Simulation summary

CHfN5Nb5 (space group P4mm, No. 99); DFT-r2SCAN; density of states within about 0.4 eV of the Fermi level 0.421 states/eV per atom